DFT results

With r2SCAN+rVV10, we obtain for a surface Cu atom (bonded to 2 H and O, and to C of the adsorbate; 0.6 Å below the adsorbate-free surface's top heavy atom) beside reacted ZnEt2 (split into C2H5Zn (on Cu and O) and C2H5O (with O from the slab, with no bond to the surface)) on bare Cu2O (111) substrate (surface concentration Γ = 0.81 nm⁻²) (remark: another termination may be more stable; the surface is metastable, as it has a lower form; includes a rearrangement of the slab; other products may be lower) a d_min(Cu–H) of 1.84 angstrom, a d_max(Cu–H) of 1.91 angstrom, a d(Cu–O) of 1.87 angstrom and a Cu–C bond length to the adsorbate of 2.24 angstrom.